Calculated properties

OH-terminated α-cristobalite SiO2(101) (4.9 single silanols/nm²), etch step (*O)SiF3 + HF(g) + H2O(g) → *OH + H2O(g) + SiF4(g) (HF breaking the last Si-O back bond, with H2O as the proton's relay; once the site has reacted with 2 HF), surface unit cell of 1.63 nm² by transition-state theory on rev-vdW-DF2//r²SCAN+rVV10 (remark: r2SCAN+rVV10 missed its lab check on barriers; the products lie above the transition state; this method's largest rise lies between other states) → log10 of the first-order rate constant in s⁻¹ for barrier crossing from an intermediate at 25 °C -0.9, log10 of the first-order rate constant in s⁻¹ for barrier crossing from an intermediate at 250 °C 4.9, log10 of the first-order rate constant in s⁻¹ for barrier crossing from an intermediate at 600 °C 8.0
baddeleyite (zirconia), (Ta_Zr + H_i) complex, charge -1, spin 1/2, about C1 symmetry, nucleus: Zr with 7 O at 2.07 to 2.26 Å, 3.53 Å from the atom with the most spin by r²SCAN on HSE06 geometries (remark: hardly checked against measurements for such a metal; the isotropic part lacks core polarization; in a test radical the isotropic part was over 25% off the all-electron value) → Zr-91 spin-dipolar hyperfine constant A_dip (A∥ = A_iso + 2A_dip) -0.51 MHz
HZO (Pc, monoclinic), (Ga_Hf + V_O) complex, polar orthorhombic phase, Hf and Zr in alternate (001) planes, charge 0, spin 1/2, on the O site with 2 Hf and 1 Zr at a mean 2.11 Å, about C1 symmetry, nucleus: O with 1 Hf at 2.03 Å, 1 Ga at 2.05 Å and 1 Zr at 2.15 Å, 2.05 Å from the atom with the most spin by r²SCAN on HSE06 geometries (remark: this charge is never the stable one) → quadrupolar coupling constant χ of oxygen-17 -2.50 MHz, spin density integrated over the atom's Voronoi cell 0.094 electrons
SiO2/GaN system (polar GaN orientations), O atom (bonded to 1 Si at 1.60 Å and 1 Ga at 1.80 Å with an angle of 118°; 5.2 Å from the defect's centre; 1.1 Å into the amorphous SiO2 from the interface at the Ga face (0001) of GaN) at an O vacancy with added H (charge -1; 0.9 Å into the amorphous SiO2 from the interface at the Ga face (0001) of GaN) in a stack by r²SCAN ΔSCF on HSE06 geometries (remark: atoms' shifts narrowly missed their lab check; one small model of the interface; atoms move off their sites) → ΔE_B(O 1s) relative to the same atom in the defect-free system -0.32 eV
diamond (carbon), (N_C + Si_C) complex, charge 0, spin 1/2, about Cs symmetry, nucleus: Si with 1 N at 1.65 Å and 3 C at 1.73 to 1.74 Å, part of the defect, 2.7 Å from the atom with the most spin by DD-PBE0 on HSE06 geometries → spin density integrated over the atom's Voronoi cell 0.004 electrons
ZrSiO4 (I41/amd), N on O's site next to P on Si's site, charge -1, spin 1/2, about C1 symmetry, nucleus: Zr with 8 O at 2.20 to 2.32 Å, with the most spin by PBEsol on HSE06 geometries (remark: this charge is never the stable one) → spin density integrated over the atom's Voronoi cell 0.448 electrons
H-passivated 4H-SiC(0001), one H per surface Si, after H→Cl exchange of 9.2 atoms per nm², removal of one surface atom as SiCl(g), surface unit cell of 0.98 nm² by r²SCAN+rVV10 (remark: not checked against measurements; a rebuilt layer, which a real surface needn't reach; an upper bound; on the hexagonally stacked one of this polytype's two terraces) → E_removal (easiest site found, any ligands from the surface) 8.44 eV
hydroxylated m-HfO2(001) with 7.6 bridging OH/nm², band of the bend of OH bonded to two Hf (the 3rd highest in wavenumber of 5 such; 3 modes per cell) at the reacting site before the step O-H* + HfCl4 → O-HfCl3* + HCl, 1.1 nm² supercell by r²SCAN+rVV10 (remark: such values missed their lab check in r2SCAN+rVV10; less sure, as it couples to atoms that were held) → intensity-weighted ⟨ν̃_harm⟩ 630 cm^-1
otherwise clean InP(001) with the 2×4 mixed-dimer reconstruction, reaction AsH2C(CH3)3(g) + Cl* → AsHC(CH3)3* + HCl(g) (exchange with a surface group; the molecule's H atom bonds to the surface group's Cl atom, and the rest of the molecule stays on the surface) at a surface In atom, one P neighbour carrying H, 2.77 nm² slab cell by r²SCAN+rVV10 (remark: its k-points omit Γ, so the gap may be too wide) → slab LUMO energy relative to vacuum after the reaction step (any gaseous product removed) -2.98 eV
diamond cubic Si (Fd-3m), Au on Si's site next to N on Si's site, net spin 2 μB at charge 0 and 1 μB at charge -1 by r2SCAN meta-GGA (remark: the spin is unsure; from an extrapolated curve; such barriers missed their lab check, and real ones can be far lower) → classical electron capture barrier at charge 0 from the configuration coordinate diagram 0.02 eV, nonradiative electron capture barrier in the Marcus approximation, charge state 0 before capture 0.02 eV, ΔE_b for hole capture, q = -1 (classical, from potential energy curves along the configuration coordinate) 0.27 eV, non-radiative hole-capture barrier by Marcus theory, starting from charge state -1 0.31 eV
ZrB2 (P6/mmm), Pt migration by the vacancy mechanism, on Zr's site, paired with a vacancy of Zr by r2SCAN meta-GGA (remark: not checked against measurements; an upper bound; activation energies built on it missed their lab check) → barrier to migration parallel to the (001) plane 4.44 eV, highest transition-state energy among the impurity hops, referenced to the ground-state impurity–vacancy complex 1.09 eV
interstitially incorporated O close to where an amorphous Al2O3 film meets bixbyite-phase In2O3(001), 0.0 Å into the amorphous Al2O3 from interface 2, bonded to 2 Al + 1 O at charge +2, bonded to 4 In at charge -2 by TASK (remark: one site in one model; one charge is only metastable; the glass itself may hold the carrier; not converged with the cell's size; the same calculation in HSE06 missed its lab check) → (+2/+1) charge-transition level measured from the valence-band top of bixbyite In2O3 0.46 eV
hafnium silicate (I4_1/amd, tetragonal), Ge_Hf center, total magnetic moment 1 μB for q = -1 and 0 μB for q = -2 by r2SCAN meta-GGA (remark: one charge is never the lowest (negative U); this method missed its lab check) → trap level E_t − E_v (-/2-) 3.17 eV, trap depth E_c − E_t (-/2-) 2.82 eV
Ru(0001), with a quarter layer of O in hcp hollows (2×2), Si atom (in Cl3Si; bonded to 3 Cl, and to O of the surface) of the adsorbed product of the step Si2Cl6 → SiCl3* + SiCl3* (SiCl3 = trichlorosilyl), coverage 0.99 per nm² by r²SCAN ΔSCF on r²SCAN+rVV10 geometries (remark: its lab check passed, but had no case like this; the product may have lower forms) → Si 2p3/2 binding energy (referenced to the Fermi level, calibrated to one measured line) 102.44 eV
1L-ZrS2 on polar 1L-CuGaP2Se6, √3×√3 ZrS2 on the Cu-free side of the 1×1 polar layer, rotated 30°, polar layer strained to match and polarized away from the interface by r²SCAN+rVV10 (remark: not checked against measurements) → E_VBM(ZrS2) − E_VBM(polar layer) -0.730 eV, ZrS2 VBM vs. vacuum below the polar layer -6.387 eV, conduction band offset ΔE_c (ZrS2 minus polar layer) -0.380 eV, E_CB of ZrS2 on the vacuum scale (zero in the vacuum beneath the polar layer) -4.848 eV
N on O's site near the interface of amorphous Al2O3 on amorphous In3GaZn2O8, 2.4 Å into the amorphous In3GaZn2O8 from interface 1, at a site bonded to 2 Ga + 1 Zn by HSE06 hybrid DFT (remark: one site in one model; a metastable level; the glass itself may hold the carrier; includes a wider rearrangement of the stack; not converged with the cell's size; this method missed its lab check; includes rebonding) → Franck–Condon (vertical) transition level from charge 0 to +1, above E_v of a-In3GaZn2O8 0.05 eV, Franck-Condon shift in the final state of the 0 → +1 charge transition 1.48 eV, mass-weighted displacement ΔQ between charge states +1 and 0 16.4 amu^½ Å
six-coordinate site of α-AlF3(01-12), reaction Al* + 3 F* + 2 HNMe2(g) → Al vacancy + AlF(NMe2)2(g) + 2 HF(g) at a top Al atom (originally bonded to 6 F), surface unit cell of 1.92 nm² by HSE06-D3(BJ)//r²SCAN+rVV10 (remark: r2SCAN+rVV10 missed its lab check on which materials etch) → energy of the overall reaction per atom removed 7.18 eV
magnesium oxide, (B_Mg + Li_Mg) complex, charge -1, spin 1/2, about Cs symmetry, nucleus: B with 3 O at 1.51 to 1.58 Å, 1 Li at 2.50 Å and 2 Mg at 2.51 Å, part of the defect and with the most spin by HSE06 hybrid DFT (remark: in a test radical the isotropic part was over 25% off the all-electron value) → smallest-magnitude ¹¹B A-tensor principal component 591 MHz, boron-11 HFC principal value (second largest in magnitude) 592 MHz, ¹¹B hyperfine tensor eigenvalue of largest magnitude 705 MHz, core-polarization correction to the ¹¹B Fermi-contact hyperfine coupling -35.6 MHz
free-standing puckered GeSe ML with S at one Se site by r²SCAN+rVV10 (remark: not checked against measurements) → E_f^0 (α-S and solid Se references) -0.13 eV
CH3CH(CH3)OH adsorbed on Mo(110) precovered with 1.8 CH2CHCHCH2 per nm², 1.12 nm² cell by r²SCAN+rVV10//rev-vdW-DF2 (remark: the same calculation in rev-vdW-DF2 missed its lab check on clean surfaces; the layer has a lower arrangement that the search missed) → adsorption energy ΔE_ads (exothermic negative) -0.96 eV, ΔΔE_ads vs. clean surface (positive = weaker binding) 0.24 eV
reaction 3 WOF4(g) + 3 CO(g) → W(s) + 2 WF6(g) + 3 CO2(g) by CCSD(T) with measured sublimation enthalpies → Δ_rH(298 K) -0.20 eV
fragmentation of surface-bound Si3H8 into SiH3SiH2 and SiH3 adsorbates on Si-terminated Mo3Si(110) after preadsorption of 5.9 × 10¹⁴ I atoms/cm², 1.35 nm² surface supercell by harmonic transition-state theory on RPBE//rev-vdW-DF2 (remark: the layer rearranges into a higher form than its reference, and a lower one may exist; no saddle, and the path may rise further) → common logarithm of the reaction probability per surface collision from the gas phase at 300 °C, layer blocking not included -33.2
polar orthorhombic ZrO2 (space group 29) with cation-site Al at 12.5% and compensating O vacancies on 3.12% of the O sublattice, ε_xx = ε_yy = 0% referred to the polar phase's (111) plane, this phase's own lowest-energy orientation, one SQS realization, Zr28Al4O62 by r2SCAN meta-GGA (remark: not checked against measurements; the polar phase is strongly distorted; the best-oriented polar phase is strongly distorted) → ΔE relative to the polar Pca2_1 film 0.0 meV per formula unit
amorphous In-Ga-Zn-O (In:Ga:Zn = 3:1:2), O atom (bonded to 1 In and 2 Ga; 3.04 Å from the defect) at two interstitial H from a split H2 (charge 0; as one H on metal and a hydroxyl; the metals nearest to either H are Zn at 1.6 Å, Zn at 1.9 Å, Ga at 2.3 Å, Zn at 2.5 Å and In at 2.7 Å) by HSE06 on r²SCAN geometries (remark: such values missed their lab check; a learned potential made the glass; includes a lasting rearrangement of the glass) → NQCC C_Q for ¹⁷O 5.19 MHz
copper (Fm-3m, cubic), Ni_Cu–F_Cu defect pair, 108-site supercell, 3.99 Å apart on lattice sites 3.57 Å apart, no shared host neighbours by r2SCAN meta-GGA → minimum F-Cu distance 2.22 angstrom, displacement of F from the ideal lattice site 0.43 angstrom
Sn:Hf0.5Zr0.5O2 in the non-polar Pbcn phase, 6.25% Sn on cation sites, ε_xx = ε_yy = 0% referred to the polar phase's (001) plane, this phase's own lowest-energy orientation, one SQS realization, Hf15Zr15Sn2O64 by DFT-LDA (remark: not checked against measurements) → ΔE relative to the polar Pca2_1 film 130.0 meV per formula unit
monoclinic (P21/c) HfO2 with Ba on 3.12% of the cation sites and Mo on 3.12% of the cation sites, stress-free, one quasi-random Hf30BaMoO64 cell by HSE06 on r²SCAN+rVV10 geometries (remark: not checked against measurements) → E_HOMO − E_HOMO(polar Pca2_1 phase), anion-aligned 0.06 eV, conduction band minimum relative to that of the polar Pca21 phase (aligned at the anions) -0.16 eV
zirconium disilicide (Cmcm, orthorhombic), Fe_Zr center, rich limits from the elemental reference phases or the onset of spontaneous vacancy formation, neglecting secondary compound phases by PBEsol on r²SCAN geometries (remark: not checked against measurements; may not be converged with the cell's size) → Fe impurity formation energy in the Zr-rich limit, referenced to bulk Fe 3.29 eV, Fe impurity formation energy in the Si-rich limit, referenced to bulk Fe 1.01 eV
polar orthorhombic (Pca21) HfO2 with Ca on 6.25% of the cation sites and compensating vacancies on 3.12% of the O sites, (001) film at +2% biaxial strain, one quasi-random Hf30Ca2O62 cell, uniform polarization reversal with the polar and spacer layers swapping roles by HSE06 on r²SCAN+rVV10 geometries (remark: not checked against measurements) → barrier height for polarization switching 29.5 meV per formula unit
TaH3Cp2 adsorbed on N-terminated ε-TaN(10-11) by r²SCAN+rVV10//rev-vdW-DF2 (remark: the same calculation in rev-vdW-DF2 missed its lab check on binding energies; an adsorbate's ring lies on the surface, and has nearly left its metal) → Gibbs adsorption energy within the harmonic approximation at 200 °C and 10 Pa -2.51 eV, Gibbs adsorption energy within the harmonic approximation at 300 °C and 10 Pa -2.22 eV, Gibbs adsorption energy within the harmonic approximation at 400 °C and 10 Pa -1.93 eV
the aqueous half-reaction [TiOCl(H2O)4]⁺ + e⁻ ⇌ [TiCl(OH)2(H2O)3] by ωB97M-V/SMD//B3LYP-D4 with no outer waters and a literature proton hydration energy (remark: this method missed its lab check; the method's mean absolute error on like measurements is 0.49 V) → E°_red (vs. SHE) 0.02 V
beta-gallium oxide (C2/m, monoclinic), Co_Ga center, 4i Wyckoff site, 6 O neighbours, mean distance 2.00 Å by DD-RSH-CAM (remark: this method missed its lab check on levels) → E_ZPL (hole capture, initial charge -1) 3.57 eV, d_FC (hole capture, initial charge state -1) 1.10 eV, average phonon energy ⟨ħω⟩ for hole trapping at a defect of charge -1 74 meV, Huang–Rhys factor (lower bound) for hole capture in the -1 charge state 14.8, classical barrier for nonradiative hole capture in charge state -1 1.38 eV, peak emission energy E_em for hole capture at charge -1 (if radiative) 2.47 eV